Calculations on Fe2CoPt3 (P4/mmm) with DFT (LDA) yield a density of states within about 0.4 eV of the Fermi level of 1.073 states/eV per atom, a spin polarisation near the Fermi level of -38.26 % and a largest spin moment on one atom of 2.762 μB.

Calculations on neutral interstitial S (S<sub>i</sub>) in orthorhombic Cd<sub>2</sub>Zn<sub>2</sub>S<sub>3</sub>Se (Fmm2, orthorhombic) (32-atom cell) with DFT-HSE06 yield a calculated widest gap near the Fermi level of 2.056 eV and a calculated gap between filled and empty levels of 2.056 eV.

Calculations on Al substituting for Co (Al<sub>Co</sub>) (next to 4 Si) in tetragonal Y<sub>2</sub>Co<sub>4</sub>Si<sub>3</sub>P (P4mm, tetragonal) (1 in 16) with DFT-PBEsol yield a density of states within about 0.4 eV of the Fermi level of 0.639 states/eV per atom, a spin polarisation near the Fermi level of 6.72 %, a net spin moment of the cell of 2.23 μB and a largest spin moment on one atom of 0.325 μB.

With DFT (LDA), we obtain for cubic TaMoNiAl (F-43m, cubic) (remark: doubtful: it includes the strain energy of another functional's geometry) a formation energy of -0.1 eV per atom.

Calculations on P substituting for N (P<sub>N</sub>) (site 4 of 4) in monoclinic Zr<sub>8</sub>N<sub>7</sub> (C2/m, monoclinic) (1 in 14) with DFT (LDA) yield a density of states within about 0.4 eV of the Fermi level of 0.347 states/eV per atom.

Calculations on Ba substituting for Cs (Ba<sub>Cs</sub>) in trigonal Cs<sub>2</sub>Sb<sub>2</sub>Al<sub>2</sub>O<sub>7</sub> (P-3m1, trigonal) (1 in 6) with TASK (remark: doubtful) yield a net spin moment of the cell of 0.992 μB.

With r²SCAN+D3(BJ)-ATM, we obtain for Cu substituting for Hf in cotunnite HfO2 (Pnma) (1 in 16) (remark: doubtful) a net spin moment of the cell of 1 μB and a largest spin moment on one atom of 0.926 μB.

With DFT-HSE06, we obtain for the (110) facet of orthorhombic Fe<sub>4</sub>PdNi<sub>5</sub> (Pmmm, orthorhombic) (6.1 Å film) a net magnetic moment of 1.7 μB per atom.

With vdW-DF3-opt2, we obtain for Rb2HgGeSe4 (I-42m) a hole mass (harmonic mean over directions) of 0.660 m_e.

Calculations on orthorhombic MoAl<sub>3</sub>Cu<sub>2</sub> (Imm2, orthorhombic) with DFT-PBEsol yield a density of states within about 0.4 eV of the Fermi level of 0.380 states/eV per atom.

Calculations on a 2D slab of rhombohedral Bi<sub>2</sub>S<sub>2</sub>Te (R3m, rhombohedral) (1 layer) with evGW0@PBEsol yield a calculated smallest direct gap of 1.905 eV.

Calculations on the (11-20) surface of KIrS2 (R3m) (12.9 Å film) with DFT-r2SCAN yield an electron affinity of 2.8 eV.